Calculated properties

Within r2SCAN+rVV10, the reaction O-AlCl2* + H2 → O-AlHCl* + HCl (co-reactant's ligand exchange; following O-H* + AlCl3 → O-AlCl2* + HCl; the grafted Al is bonded to one O and one OH of the surface) on low-cristobalite SiO$_2$(101) carrying 4.9 single (Q³) SiOH groups per 100 Å² (periodic cell with a 1.63 nm² cross section) (remark: this method missed its lab check on barriers) is found to have an activation barrier (from the adsorbed state) of 1.82 eV, a transition-state energy (relative to the separated reactants) of 1.73 eV and a reverse barrier (from the adsorbed products) of 0.44 eV.
Within rev-vdW-DF2//r2SCAN+rVV10, the reaction N-H* + Ge(NMe2)4 → N-Ge(NMe2)3* + HNMe2 (first ligand exchange) on β-phase Si$_3$N$_4$(0001) at coverages of 6.0 NH$_2$ nm⁻² and 6.0 NH nm⁻² (periodic cell with a 1.50 nm² cross section) (remark: r2SCAN+rVV10 missed its lab check on barriers) is found to have an activation barrier (from the adsorbed state) of 1.91 eV, a transition-state energy (relative to the separated reactants) of 1.25 eV, a reverse barrier (from the adsorbed products) of 1.85 eV and an overall barrier (largest rise from any state to a later one, desorption included) of 1.91 eV.
Within HSE06-D3(BJ)//r2SCAN+rVV10, the reaction Cl* + H* → HCl(g) (recombinative desorption) at neighbouring atoms of two dimers in one row (Ge-Cl and Ge-H) on otherwise hydrogen-passivated Ge(001)(2×1) with one gallium atom incorporated as the first atom's intradimer neighbour (Ga site unoccupied by H, 2.56 nm² periodic cell) (remark: r2SCAN+rVV10 missed its lab check on barriers; no saddle was found) is found to have an activation barrier of 2.17 eV.
Within HSE06-D3(BJ)//r2SCAN+rVV10, the etch step (*Si)3Si(OH) + HBr(g) → (*Si)3SiBr + H2O(g) (HBr replacing OH) on OH-Si(111) (every atop Si site bearing one OH) (periodic slab with a lateral area of 1.15 nm²) (remark: r2SCAN+rVV10 missed its lab check on barriers; a higher saddle may lie on the way; the saddle covers only a later part of the step) is found to have an activation barrier (from the adsorbed state) of 0.58 eV.
Within rev-vdW-DF2//r2SCAN+rVV10, the ligand transfer F* + SiBr(CH3)3 → Br* + SiF(CH3)3, which hands Br to a top Ga atom (originally bonded to 3 F and 2 O) on fluorinated beta-Ga$_2$O$_3$(010), 11.6 F/nm² (lateral cell area of 1.37 nm²) (remark: r2SCAN+rVV10 missed its lab check on barriers; the surface is metastable, as it has a lower form) is found to have an activation barrier (from the adsorbed state) of 0.47 eV, a transition-state energy (relative to the separated reactants) of -0.40 eV and a reverse barrier (from the adsorbed products) of 0.82 eV.
Within HSE06-D3(BJ)//r2SCAN+rVV10, the etch step (*Ge)2(*GeCl)GeCl + HF(g) → (*Ge)2GeClF + *GeHCl (HF breaking the Ge-Ge dimer bond) on (2×1) Ge(100) with one chlorine atom chemisorbed on each atom of the surface dimers (periodic slab with a lateral area of 1.28 nm²) (remark: r2SCAN+rVV10 missed its lab check on barriers) is found to have an activation barrier (from the adsorbed state) of 1.63 eV and an overall barrier (largest rise from any state to a later one) of 1.63 eV.
Within rev-vdW-DF2//r2SCAN+rVV10, the reaction O-Zr(NEtMe)3* + H2O → O-Zr(NEtMe)2(OH)* + HNEtMe (co-reactant's ligand exchange; following O-H* + Zr(NEtMe)4 → O-Zr(NEtMe)3* + HNEtMe; the grafted Zr is bonded to one O and one OH of the surface) on amorphous Ta$_2$O$_5$ surface bearing 4.7 OH groups per nm² (1.27 nm² slab cell) (remark: r2SCAN+rVV10 missed its lab check on barriers; a barrierless path may exist; a higher saddle may lie on the way; a lower path may exist; one patch of a glass that a learned potential made; other bonds change too; the saddle covers only a later part of the step) is found to have an activation barrier (from the start of the path) of 0.00 eV and a transition-state energy (relative to the separated reactants) of -1.01 eV.
The reaction AsH2C(CH3)3(g) → AsHC(CH3)3* + H* (dissociative adsorption; AsHC(CH3)3 goes to the Ga atom and H to the As atom) at the two atoms of one dimer (bare Ga and bare As) on clean GaAs(001)-c(4×4)α (the dimer is the middle one of its block, 1.28 nm² cell) was studied in HSE06-D3(BJ)//r2SCAN+rVV10 (remark: r2SCAN+rVV10 missed its lab check on barriers), where its activation barrier (from the adsorbed state) equals 1.35 eV, its transition-state energy (relative to the separated reactants) equals -0.02 eV and its reverse barrier equals 1.08 eV.
Within RPBE//r2SCAN+rVV10, the reaction H* + H* → H2(g) (recombinative desorption) at two top atoms that face each other across a trough (Si-H and Ge-H) on H-passivated Si(110) (1.25 nm² slab cell) (remark: r2SCAN+rVV10 missed its lab check on barriers) is found to have an activation barrier of 1.99 eV and a reverse barrier (from the adsorbed products) of 0.25 eV.
Within r2SCAN+rVV10, the reaction ZnEt2 → ZnEt* + Et* (dissociative adsorption) on rutile TiO$_2$(110), clean surface (1.15 nm² slab cell) (remark: this method missed its lab check on barriers; sensitive to the slab's thickness) is found to have an activation barrier (from the adsorbed state) of 0.26 eV, a transition-state energy (relative to the separated reactants) of -0.77 eV, a reverse barrier of 0.71 eV and an overall barrier (largest rise from any state to a later one) of 0.26 eV.
Within r2SCAN+rVV10, the reaction SiH2Cl2(g) → SiH2Cl* + Cl* (dissociative adsorption; SiH2Cl goes to the N rest atom and Cl to the Ga adatom) at an adatom and the nearest rest atom (bare Ga and bare N) on clean GaN(000-1) 2x2, Ga adatom model (1.05 nm² slab cell) (remark: this method missed its lab check on barriers; no saddle was found; the barrier from the intact adsorbed state is unknown) is found to have an activation barrier (from the start of the path) of 0.00 eV.
The reaction Ga(C2H5)3(g) → Ga(C2H5)2* + C2H5* (dissociative adsorption; Ga(C2H5)2 goes to the N atom and C2H5 to the Al atom) at two bonded surface atoms (bare Al and bare N) on clean AlN(11-20) slab (periodic cell with a 1.07 nm² cross section) was studied in RPBE//r2SCAN+rVV10 (remark: r2SCAN+rVV10 missed its lab check on barriers; a lower path may exist), where its activation barrier (from the adsorbed state) equals 0.40 eV, its transition-state energy (relative to the separated reactants) equals -0.18 eV and its reverse barrier equals 0.09 eV.
The ligand transfer F* + Ga(NMe2)3 → NMe2* + GaF(NMe2)2, which hands NMe2 to a top Al atom (originally bonded to 3 O and 3 F) on α-Al$_2$O$_3$(0001) slab with a fluorinated surface holding 15.3 F per nm² (lateral cell area of 1.37 nm²) was studied in HSE06-D3(BJ)//r2SCAN+rVV10 (remark: r2SCAN+rVV10 missed its lab check on barriers; a surface atom is also pulled from its site; no saddle was found; the product has a lower form), where its activation barrier (from the adsorbed state) equals 3.47 eV and its overall barrier (largest rise from any state to a later one, desorption included) equals 3.47 eV.